DFT results

Si: the Si(001) surface with 1 Cl, 3 Ge and 2 Si added, structure e6d4f8
functional: r2SCAN
energy change from the start: -0.28 eV